r2SCAN+rVV10+SOC predicts that CsHg (space group Pm-3m) (remark: doubtful) has a total-energy difference E − E_P-1 of 49.19 meV atom⁻¹.
DFT (PBEsol) predicts that Br6CsI (space group P-1) (starting from the P1 structure) has a total-energy difference E − E_P-1 of 0.02 meV atom⁻¹.